DFT results

Task: estimate the PBEsol result for Sr3Ca3SnSi2 (P-62c).
Answer: energy of mixing from SrCaSn and SrCaSi in the P-62m structure 8.389 meV/atom